formula, symmetry, case, functional, atomic volume [Å³ per atom]
hexagonal Cd1 Ge1 In2 O6, P-6m2, pressurized to 2.5 GPa, DFT-LDA, 12.5